{"formula": "Pt(MeCp)Me3 adsorbed on bare Ru(0001)", "case": "coverage 0.99 per nm², intact", "xc": "r2SCAN+rVV10", "remark": "partly dissociated, with a bond stretched by over 18%; at best metastable, as a reacted form is lower in r2SCAN+rVV10", "shortest Pt-Ru bond length between adsorbate and surface [Å]": 2.90, "shortest C-Ru bond length between adsorbate and surface [Å]": 2.18, "shortest H-Ru bond length between adsorbate and surface [Å]": 1.84, "largest adsorption-induced change in Pt-C bond length [Å]": 0.637, "largest adsorption-induced change in C-H bond length [Å]": 0.100, "largest adsorption-induced change in C-C bond length [Å]": 0.067}